Calculated properties

formula & symmetry & system & theory & remark & E$_{surf}$ [J/m^2] \\
\hline
TiNbCN & P4/mmm & (110) surface, 8.7 Å film & DFT-r2SCAN & doubtful: it includes the strain energy of another functional's geometry & 1.4 \\